Calculated properties

hydroxylated (101) face of α-cristobalite SiO₂ with 4.9 OH nm⁻² present as single silanols, band of the symmetric N-C stretch of CH3 bonded to N (3 modes per cell) at the reacting site after the step O-SiMe3* + Sn(NMe2)4 → O-Sn(NMe2)3* + SiMe3(NMe2) (earlier: SiMe3(NMe2) binds at O-H and loses NMe2 as HNMe2), 1.6 nm² supercell by PBEsol (remark: such values missed their lab check in r2SCAN+rVV10; the product may have lower forms) → intensity-weighted average harmonic wavenumber 939 1/cm
adsorbate-free Mo(110), loss peak (mostly the Si-H stretch of SiH bonded to three Mo) in the infrared difference spectrum (after less before, reacting groups only, field normal to the surface, 20 cm-1 line width) of the step SiH3* → SiH2* + H* (earlier: SiH4 dissociates at its bond to H), 1.1 nm² supercell by r2SCAN+rVV10 (remark: such values missed their lab check in r2SCAN+rVV10; the product may have lower forms) → harmonic frequency 2200 1/cm
Si(100)-(2×1)-H phase with all dimers doubly occupied as H–Si–Si–H, band of the skeletal bend at N bonded to two C and Hf (mixed with the skeletal bend at Hf bonded to three N and Si; the 3rd highest in wavenumber of 3 such; 2 modes per cell) at the reacting site after the step Si-H* + Hf(NEt2)4 → Si-Hf(NEt2)3* + HNEt2, 1.2 nm² supercell by rev-vdW-DF2 (remark: the product may have lower forms) → intensity-weighted average harmonic wavenumber 376 1/cm
Ru(0001)-(2×2)-O (hcp hollow, 1/4 ML), band of the antisymmetric C-H stretch of CH3 bonded to C (the higher in wavenumber of 2 such; one mode per cell) at the reacting site after the step ZnEt2 → ZnEt* + Et*, 1.0 nm² supercell by r2SCAN+rVV10 (remark: such values missed their lab check in r2SCAN+rVV10; the product may have lower forms) → harmonic frequency 3112 1/cm, Morse-estimated fundamental ν01 2980 1/cm, vibrational wavenumber in the harmonic approximation with hydrogen exchanged for deuterium 2301 1/cm
4H-SiC, magnesium–titanium complex (Mg_Si–Ti_Si), 4H polytype, charge -2, C1 symmetry, local vibrational mode: the highest of 5, mostly of atoms other than the defect's Mg by r2SCAN (remark: may lie within the host's longitudinal optical band) → harmonic vibrational frequency 970 1/cm
Ge(100)-(2×1)-H phase with all dimers doubly occupied as H–Ge–Ge–H, band of the antisymmetric C-H stretch of CH3 bonded to C (2 modes per cell) at the reacting site after the step Ge-H* + Hf(NEtMe)4 → Ge-NEtMe* + HfH(NEtMe)3, 1.3 nm² supercell by rev-vdW-DF2 (remark: the product may have lower forms) → intensity-weighted average harmonic wavenumber 3012 1/cm
amorphous InGaZnO4 with 6.9 OH per nm², band of the bend of OH bonded to Ga (mixed with the bend of OH bonded to two Zn; one mode per cell) at the reacting site before the step O-AlCl2* + H2O → O-AlCl(OH)* + HCl (earlier: AlCl3 monomer binds at O-H and loses Cl as HCl), 1.2 nm² cell by rev-vdW-DF2 (remark: such values missed their lab check in r2SCAN+rVV10; one small patch, and a learned potential made the glass) → harmonic frequency 817 1/cm